First-principles data

single copper adatom on copper (111) with a quarter-monolayer iodine coverage / r²SCAN+rVV10 (remark: not checked against measurements; the added element's arrangement is assumed) / hopping diffusion barrier in the easiest direction 0.137 eV